First-principles data

With PET-OMAD-S (machine-learned potential), we obtain for ZnAg₃ (Pm3̄m) a formation energy of -0.05 eV atom⁻¹.

With DFT (PBEsol), we obtain for La₂AlSi (Amm2) a lowest q = 0 optical phonon frequency ν_opt (minus sign if imaginary) of 89.12 cm^-1.

With r2SCAN meta-GGA, we obtain for Ag₄LiI₅ (R3̄m) an a-axis lattice constant of 4.325 Å, a lattice constant c of 52.85 Å, a theoretical density of 6.243 g/cc and a mean NN distance of 3.051 Å.

Calculations on TiNb₂Mo₃ (Amm2) with PET-MAD-S 1.6 (machine-learned potential) yield a formation energy of -0.08 eV atom⁻¹.

With HSE06+D3(BJ), we obtain for Y3ScS6 (Cm) a bulk modulus B_0 of 45 GPa.

With DFT (PBEsol), we obtain for Ge₃Si₅ (R3m) (uniaxially strained by +0.8% along [0001]) a calculated smallest direct gap of 0.754 eV.

Calculations on K2Ti2O5 (C2/m) with PBEsol+DMFT yield a largest local d moment surviving at long times in the paramagnet of 0.054 Bohr magnetons and a largest instantaneous d-shell magnetic moment of 1.213 Bohr magnetons.

Calculations on Li₃Zn (I4/mmm) (at the lattice parameters of Pd₃Zn) with r2SCAN meta-GGA yield a mean NN distance of 2.729 Å and an average distance from the Li site to its 12 nearest neighbors of 2.740 Å.